DFT results

Crystal & Symmetry & Theory & Remark & Result & experiment \\
\hline
Sr2YMn2FeO9 & P3 & r2SCAN+U & - & shear modulus 100 GPa; Young's modulus 253 GPa & - \\
Ti$_6$CN$_2$ & P4$_2$/mnm & PBEsol+DMFT at 600 K with a fixed double counting & - & magnetic ions' share of the states at the poorer edge of the gap by DMFT, taken as 0 if there is no gap or a wide band sets it 0.00 % & - \\
Hf2Mn3Ge & R-3m & r²SCAN & - & energy of formation -0.32 eV/atom & - \\
CaSiN$_2$ & I$\bar{4}$2d & HSE06 & - & theoretical least direct gap 5.58 eV & CaSiN2 (orthorhombic, Pbca): optical gap 4.16 eV (approximate value, diffuse reflection spectrum) \\
Cs$_3$NaRu$_2$O$_8$ & P$\bar{3}$m1 & r²SCAN & - & energy of formation -1.49 eV/atom & - \\
Au$_2$RuS$_8$ & P$\bar{1}$ & optB86b-vdW & - & density 6.12 g/cm³; energy above competing phases 85 meV/atom; states at Fermi level 0.36 per eV per atom & - \\
GaMoO$_2$ & P2/m & r²SCAN & - & volume 12.2 Å³/atom & - \\
InZr$_3$N$_5$ & Pm & r²SCAN & - & density 5.81 g/cm³; energy above competing phases 142 meV/atom; cohesive energy 6.11 eV/atom & - \\
GeRu2O5 & C2/c & r²SCAN & - & energy of formation -1.17 eV/atom & - \\
CsTl$_2$Fe$_3$O$_6$ & P2$_1$ & r2SCAN+rVV10 & - & bulk modulus 37 GPa & - \\
ZnCoO$_2$ & Pna2$_1$ & r2SCAN+U & - & gain of a spin spiral over the lowest collinear order 0.0 meV per magnetic atom; share of a twist's cost that competing couplings take away 30 %; angle from collinear of the spiral's nearest spins that turn 0.00 °; twist of the spin spiral 0 ° per nm & - \\
Cu2NiWS5 & Ibam & r2SCAN+rVV10 & - & density 4.67 g/cm³; energy above competing phases 125 meV/atom; cohesive energy 4.54 eV/atom & - \\
Pb3Sn2GeTe6 & P-3m1 & r2SCAN+rVV10 & - & density 7.35 g/cm³; energy above competing phases 22 meV/atom; cohesive energy 3.27 eV/atom & - \\
Ni$_5$O$_8$(0001) slab & R$\bar{3}$m & r2SCAN+U & - & surface energy 1.01 J/m2 & - \\
WMo4TcC6 & P-62m & r²SCAN & - & net moment 0.00 μB/atom & - \\
HoCoB$_5$O$_{10}$ & P2$_1$/c & PBEsol+DMFT at 600 K & 4f levels left out & magnetic ions' share of the states at the poorer edge of that gap 80 % & - \\